DFT results

inverse Heusler Mn2RuSn was studied in PET-OMat-S (machine-learned potential) (remark: without LO-TO splitting), where its highest phonon wavenumber at q = 0 (without LO–TO splitting) equals 221 cm⁻¹.
InAl2P3 [P3m1] was studied in PET-OMAD-S (machine-learned potential), where its mean phonon thermal conductivity κ_ph at a temperature of 300 K equals 30.33 W m-1 K-1, its lattice contribution to the thermal conductivity normal to the c axis at room temperature equals 36.24 W m-1 K-1, its κ_ph ∥ c at room temperature equals 18.52 W m-1 K-1 and its average lattice thermal conductivity of the isotopically pure crystal at room temperature equals 30.39 W m-1 K-1.
Within PBEsol, ZnGa3Si4 [Imm2] (on the lattice of ZnGa3Al4) is found to have a mean distance to the closest neighbouring atom of 2.603 Å and a mean first-shell distance at the Si site of 2.923 Å.
Within LDA, TiPtS2Se2 [P3m1] (-1% uniaxial strain along [1-100]) is found to have a density of electronic states g(E) within roughly 0.2 eV on either side of the Fermi level of 0.212 states/eV per atom.
Within PBEsol, MoSi2C3 [P3m1] is found to have a bulk modulus K of 225 GPa.
Within HSE06, La3As2Se [Immm] (on the lattice of La3As2S) is found to have a lowest q = 0 optical phonon frequency ν_opt (minus sign if imaginary) of 88.24 cm⁻¹.
Ga2Se2Te [I4_1md] was studied in BLYP, where its calculated electronic band gap equals 1.24 eV.
Within HSE06, CuAgGa4As2Te4 [C222] is found to have a maximum phonon frequency at Γ (simulation cell) of 252.2 cm⁻¹ and a mixing energy relative to CuGa2AsTe2 and AgGa2AsTe2 in the I-4m2 structure of 6.393 meV/atom.
Within PBEsol, LiSrBi [P6_3/mmc] is found to have an E_form of -0.86 eV/atom.
ordered Mo0.5W0.5NbS2Se2 [Pmm2] was studied in HSE06+D3(BJ), where its calculated electronic band gap equals 0.00 eV.
Within GFN1-xTB (tight binding), ordered GaP0.4As0.4Sb0.2 [R3m] (-0.5% biaxial strain in the (10-10) plane) is found to have a strain energy per atom of 0.353 meV/atom and an average in-plane stress (σ_xx + σ_yy)/2 (tensile > 0) of -0.527 GPa.
Within PET-OMat-S (machine-learned potential), MnCo4Ga3 [R-3m] is found to have an E_form of -0.26 eV/atom.
Within PBEsol, TaVMoRh [F-43m] is found to have a θ_D from elastic constants of 384.6 K.
zirconium germanate [Cmmm] (+1.5% biaxial strain in the (001) plane) was studied in r²SCAN, where its static ε_r equals 24.9.
RbBiCl3F [Cm] was studied in PBEsol, where its lowest q = 0 optical phonon frequency ν_opt (minus sign if imaginary) equals 33.83 cm⁻¹, its direction-averaged optical dielectric constant equals 3.307 and its long-wavelength refractive index n_∞ averaged over polarisation directions equals 1.819.
Within LDA, Hf2CO [I4_1/amd] is found to have an atomic volume of 11.6 Å³ per atom.